Computed values

[r²SCAN with half a core hole] low-density amorphous InGaZnO4 (4.75 g/cm³), O atom (neighbours Zn at 1.97 Å (which has 4 O), In at 2.03 Å (4 O), In at 2.15 Å (6 O)), defect-free, melt-quenched sample 3, broadened by 1 eV, energy scale aligned to the experimental peak of ZnO (remark: not checked against measurements; a learned potential made the glass): cross section at the 1st of 3 maxima in the O K-edge NEXAFS spectrum = 0.70 Mb, peak absorption cross section at the oxygen K edge (2nd peak out of 3) = 1.01 Mb, σ_abs at the 3rd of 3 O K-edge peaks = 0.47 Mb